Simulation summary

RPBE//rev-vdW-DF2 run on the reaction 2 MoOCl3(g) + 2 SiH4(g) → Mo(s) + MoO2Cl2(g) + 2 SiCl2(g) + 4 H2(g) (remark: this method missed its lab check, putting depositions too far uphill) finished: electronic reaction energy = 0.38 eV, reaction free energy with each gas at 1 bar (200 °C) = -1.33 eV, reaction free energy with each gas at 1 bar (300 °C) = -1.65 eV, reaction free energy with each gas at 1 bar (400 °C) = -1.97 eV
RPBE//rev-vdW-DF2 run on reaction RuCp2(g) + CH3OH(g) → Ru(s) + 2 CpH(g) + HCHO(g) (remark: this method missed its lab check, putting depositions too far uphill) finished: electronic reaction energy = 1.09 eV, reaction free energy with each gas at 1 bar (200 °C) = 0.05 eV, reaction free energy with each gas at 1 bar (300 °C) = -0.14 eV, reaction free energy with each gas at 1 bar (400 °C) = -0.32 eV
optB88-vdW//rev-vdW-DF2 run on reaction Rh(cod)Cp(g) + 29 N2O(g) → Rh(s) + 13 CO2(g) + 11/2 H2(g) + 29 N2(g) + 3 H2O(g), cod: 1,5-cyclooctadiene (remark: this method missed its lab check, putting depositions too far uphill) finished: electronic reaction energy = -69.26 eV, reaction free energy with each gas at 1 bar (200 °C) = -85.78 eV, reaction free energy with each gas at 1 bar (300 °C) = -88.75 eV, reaction free energy with each gas at 1 bar (400 °C) = -91.78 eV